First-principles data

compound; space group; case; theory; remark; result
hexagonal Pd3W3Si2Ge; P-6, no. 174; -; LDA; -; volume 14.2 Å³/atom
cubic Yb4S3O; Pm-3m, no. 221; -; revTPSS; -; volume 20.2 Å³/atom
Sn4Ge4Te9S3; P1; -; optB88-vdW; doubtful: it includes the strain energy of another functional's geometry; formation energy -0.20 eV/atom
monoclinic Be2Na2O3; P21/c, no. 14; (001) surface, 12.3 Å thick; r²SCAN+D3(BJ); -; electron affinity 1.16 eV
B1 PbSe; -; (001) surface, 18.5 Å thick; r²SCAN; -; surface energy 0.22 J/m2
tetragonal ordered NaTa0.5Nb0.5O3; P4/mmm, no. 123; -; r²SCAN; doubtful: it includes the strain energy of another functional's geometry; energy of mixing from NaTaO3 and NaNbO3 in the Pm-3m structure 0.292 meV/atom
trigonal Al3N2P; P3m1, no. 156; Zn on the Al site (site 3 of 6), 1 in every 18 substituted; PET-OMat-S (machine-learned potential); -; substitution energy 1.44 eV
rhombohedral ordered Ga0.2Al0.8N; R3m, no. 160; Sn on the Ga site, 1 in every 4 substituted; PET-OMat-S (machine-learned potential); -; substitution energy 2.10 eV
tetragonal PdNi; P4mm, no. 99; Ag on the Pd site (site 2 of 3), doped with 16.7% silver; GGA-PBEsol; doubtful: the average over energy may be far from the value at the Fermi level itself, and can even change the other way; spin polarisation near the Fermi level -55.09 %
zircon-type BNbO4; -; (110) surface, 8.7 Å thick; HSE06@PBE; -; calculated smallest direct gap 4.862 eV
Ge2Sb2Se5; P-3m1; sheet, 2 layers; rev-vdW-DF2; -; cleavage energy 0.32 J/m2
tetragonal FeMnVTi; P4mm, no. 99; (110) surface, 4.1 Å thick; GGA-PBE; doubtful; density of states within about 0.2 eV of the Fermi level 1.346 states/eV per atom